Simulation summary

[r²SCAN] Ca5YAg6 (space group Cmmm): C11 = 73.0 GPa, C12 = 27.8 GPa, C13 = 33.1 GPa, C22 = 70.9 GPa, C23 = 31.9 GPa, C33 = 67.4 GPa
[r²SCAN] AuIrBa2Ge (space group #129): C11 = 89.8 GPa, C12 = 36.5 GPa, C13 = 23.1 GPa, C33 = 31.0 GPa, C44 = 3.3 GPa, C66 = 44.9 GPa
[r²SCAN] Pa2TeO8 (space group #12): C11 = 342 GPa, C12 = 65.9 GPa, C13 = 122 GPa, C22 = 400 GPa, C23 = 96.2 GPa, C33 = 242 GPa
[r²SCAN+rVV10] Ga3Cu3Te4Se2 (space group #5): C44 = 39.9 GPa, C55 = 37.1 GPa, C66 = 39.8 GPa, C15 = -6.5 GPa, C25 = 0.4 GPa, C35 = 5.8 GPa
[r²SCAN] V2Sr3S8 (space group #166): C11 = 57.2 GPa, C12 = 33.3 GPa, C13 = 33.0 GPa, C33 = 103 GPa, C44 = 8.7 GPa, C14 = 3.1 GPa
[r²SCAN] CaMgSn (space group Pnma): C11 = 89.1 GPa, C12 = 19.1 GPa, C13 = 17.5 GPa, C22 = 96.9 GPa, C23 = 31.5 GPa, C33 = 78.9 GPa
[r²SCAN] MoScB2 (space group #38): C44 = 186 GPa, C55 = 182 GPa, C66 = 216 GPa
[r²SCAN+rVV10] La6C2N (space group #12): C44 = 17.7 GPa, C55 = 29.9 GPa, C66 = 14.1 GPa, C15 = 4.4 GPa, C25 = 10.3 GPa, C35 = 11.3 GPa
[r²SCAN] ZnPd8Fe2 (space group #12): C44 = 80.1 GPa, C55 = 38.0 GPa, C66 = 78.2 GPa, C15 = -21.1 GPa, C25 = 4.6 GPa, C35 = 17.9 GPa
[r²SCAN] Fe3Se4S2 (space group #6): C44 = 103 GPa, C55 = 126 GPa, C66 = 99.9 GPa, C15 = 25.2 GPa, C25 = -23.1 GPa, C35 = 12.0 GPa
[r²SCAN] AuCoTa (space group #63): C44 = 74.3 GPa, C55 = 104 GPa, C66 = 67.7 GPa
[r²SCAN+rVV10] MgHgTe2 (space group Pmn21): C44 = 18.7 GPa, C55 = 19.1 GPa, C66 = 7.5 GPa
[r²SCAN+rVV10] Ba5Ge2Te2 (space group #64): C44 = 21.2 GPa, C55 = 17.7 GPa, C66 = 10.9 GPa
[r²SCAN] NiFeZrSi2 (space group #119): C11 = 268 GPa, C12 = 99.4 GPa, C13 = 119 GPa, C33 = 296 GPa, C44 = 110 GPa, C66 = 114 GPa
[r²SCAN] Ni2CoSc8 (space group #12): C46 = 6.5 GPa
[r²SCAN+rVV10] Ag2CdSiSe3S (space group Cm): C46 = -0.1 GPa
[r²SCAN] ZnZrMgSc (space group #99): C11 = 110 GPa, C12 = 48.3 GPa, C13 = 63.2 GPa, C33 = 77.4 GPa, C44 = 75.2 GPa, C66 = 43.1 GPa
[r²SCAN+U] Mn2P5O16 (space group #13): C11 = 119 GPa, C12 = 24.1 GPa, C13 = 12.1 GPa, C22 = 114 GPa, C23 = 16.0 GPa, C33 = 108 GPa
[r²SCAN] Ni4Sc2P3 (space group #189): C11 = 300 GPa, C12 = 117 GPa, C13 = 109 GPa, C33 = 282 GPa, C44 = 86.3 GPa
[r²SCAN] CaNa4Si2Se6 (space group #5): C46 = 1.6 GPa
[r²SCAN+U] V2O3F3 (space group #1): C11 = 85.7 GPa, C12 = -33.5 GPa, C13 = 27.4 GPa, C22 = 85.6 GPa, C23 = 26.4 GPa, C33 = 144 GPa
[r²SCAN] YP5 (space group #11): C44 = 40.7 GPa, C55 = 43.9 GPa, C66 = 44.0 GPa, C15 = -16.1 GPa, C25 = 0.6 GPa, C35 = -13.3 GPa
[r²SCAN] Mo2Ta3 (space group #166): C11 = 324 GPa, C12 = 187 GPa, C13 = 188 GPa, C33 = 303 GPa, C44 = 106 GPa, C14 = 17.7 GPa
[r²SCAN] Bi2Pd2HfMg (space group #122): C11 = 136 GPa, C12 = 77.1 GPa, C13 = 74.4 GPa, C33 = 137 GPa, C44 = 43.2 GPa, C66 = 39.6 GPa